Simulation summary

DFT (r2SCAN) predicts that Cd5SSeTe3(010) (space group Cm) (t_film = 4.4 Å) has a valence band maximum below the vacuum level of 5.83 eV.
rev-vdW-DF2 predicts that AgH3NBr(010) (space group P21/m) (t_film = 14.8 Å) has a valence band maximum below the vacuum level of 5.38 eV.
HSE12s+SOC gives anti-PbCl2-type dirubidium telluride(110) (t_film = 9.4 Å) a valence band maximum below the vacuum level of 3.34 eV. In experiments on Rb2Te (phase not stated), the ionisation energy is 3.7 eV (photoemission threshold).
vdW-DF2 predicts that HgCd3S3Se(010) (space group Cm) (t_film = 4.2 Å) has a valence band maximum below the vacuum level of 6.22 eV.
hybrid DFT (HSE06) gives PtSrTeO6(11-20) (space group P312) (t_film = 5.2 Å) a valence band maximum below the vacuum level of 7.19 eV.
PBEsol+SOC predicts that a (001) slab of manganese(II) hexafluorotitanate (MnTiF6) (space group Fm-3m) (t_film = 7.9 Å) has a valence band maximum below the vacuum level of 6.83 eV.
DFT (r2SCAN) predicts that a (001)-cut slab of ScSe2 (approximately 10 Å thick, with Te on the outermost Se sites) has a valence band maximum below the vacuum level of 4.44 eV.
HISS gives a sheet of GeSbTe (space group Pnna) (1 layer) a valence band maximum below the vacuum level of 5.71 eV.
SG4 predicts that SnSr2S3(001) (space group C2/c) (t_film = 7.9 Å) has a valence band maximum below the vacuum level of 3.56 eV.
HSE12 gives the (001) surface of FrAlPo2 (space group C2/c) (12.3 Å film) a valence band maximum below the vacuum level of 5.22 eV.
DFT (r2SCAN) predicts that the (100) surface of Mg2SnSiAs4 (space group I-4) (12.0 Å film) has a valence band maximum below the vacuum level of 5.02 eV.
r2SCAN+D3(BJ)+SOC gives SnGe2(001) (space group I41/amd) (hydrogen-terminated film, 18.0 Å thick) a valence band maximum below the vacuum level of 4.36 eV.
BEEF-vdW gives a nanosheet of Nb2TiSnS8 (space group C2) (2L) a valence band maximum below the vacuum level of 5.70 eV.
HSEsol gives RuRb2Cl5Br(100) (space group I4mm) (t_film = 14.1 Å) a valence band maximum below the vacuum level of 7.07 eV.
DFT-PBEsol gives the (010) surface of In2AlSb3 (space group Imm2) (20.3 Å film) a valence band maximum below the vacuum level of 4.60 eV.
GAM gives BiCuSr(11-20) (space group P63/mmc) (t_film = 4.6 Å) a valence band maximum below the vacuum level of 3.63 eV.
hybrid DFT (HSE06) gives Ca6S5(010) (space group C2/m) (t_film = 17.9 Å) a valence band maximum below the vacuum level of 3.15 eV.
DFT (r2SCAN) predicts that ZnCd2Se3(11-20) (space group P3m1) (t_film = 4.2 Å) has a valence band maximum below the vacuum level of 6.04 eV.
N12 predicts that Cu2SrSiS4(100) (space group I-42m) (t_film = 15.3 Å) has a valence band maximum below the vacuum level of 4.73 eV.
TASK predicts that a (110)-cut slab of Na2KP (ca. 8 Å thick, in the ordered crystal's own setting, outermost Na sites occupied by Li) has a valence band maximum below the vacuum level of 2.76 eV.
DFT-PBEsol predicts that InBiSe3(100) (space group Pnma) (t_film = 9.8 Å) has a valence band maximum below the vacuum level of 5.96 eV.
HSEsol predicts that a (010)-cut slab of ordered Ga0.5Al0.5N (approximately 8 Å thick, with B on the outermost Ga sites) has a valence band maximum below the vacuum level of 5.98 eV.
DFT-PBEsol predicts that the (100) surface of BaCaAsF (space group P4/nmm) (9.4 Å film) has a valence band maximum below the vacuum level of 2.99 eV.
hybrid DFT (HSE06) gives the (11-20) surface of Rb3OI (space group P63/mmc) (11.6 Å film) a valence band maximum below the vacuum level of 2.38 eV.